First-principles data

[r²SCAN] non-crystalline Ga2O3, Ga atom (neighbours O at 1.82, 1.90, 1.92 and 1.96 Å; H at 1.75 Å; nearest metal Ga at 2.86 Å; 1.75 Å from the defect) at interstitial H (charge 0; as H on metal; nearest metals Ga at 1.8 Å, Ga at 2.2 Å, Ga at 2.6 Å, Ga at 2.8 Å and Ga at 3.4 Å) (remark: a learned potential made the glass; this method's Ga and In couplings were 30 to 70% too small in two measured radicals; the isotropic part lacks core polarization; this form is never the stable one in HSE06): isotropic ⁶⁹Ga hyperfine coupling = -198 MHz, principal ⁶⁹Ga hyperfine value (smallest in size) = -157 MHz, principal ⁶⁹Ga hyperfine value (middle in size) = -217 MHz, principal ⁶⁹Ga hyperfine value (largest in size) = -220 MHz